Calculated properties

* melt-quenched amorphous InGaZnO4 (quench rate 3 K/ps), In atom (bonded to 5 O; 3.51 Å from the defect) at an O vacancy holding two H (charge +2; as one H on metal and a hydroxyl; the missing O was bonded to 1 In, 1 Ga and 2 Zn; nearest metals Ga at 1.9 Å, Zn at 2.1 Å, Zn at 2.5 Å, In at 2.6 Å and Ga at 3.5 Å): r2SCAN meta-GGA (remark: not checked against measurements; a learned potential made the glass; includes a lasting rearrangement of the glass; without the cell's charged background, about 0.2 eV higher per unit of positive charge; with the core hole its sign may differ) initial-state chemical shift of the In 1s binding energy from its mean in the defect-free film 0.07 eV, initial-state ΔBE(In 1s) vs. the same atom without the defect 0.20 eV